Compound  System  Functional  Remark  log10[k_des,mol (s⁻¹)] at 250 °C
a-SiO2 slab with 4.1 surface OH per nm²  MoCl5 adsorbed on a full inhibitor layer of CF3COOH (bound by CF3COOH + OH* → C2O2F3* + H2O; 3.4 per nm²), less one molecule per cell,, simulation cell cross-section 1.45 nm²  transition-state theory on rev-vdW-DF2//r2SCAN+rVV10  not checked against measurements; one patch of a glass that a learned potential made; the slab has a lower form; with estimated vibrations  12.3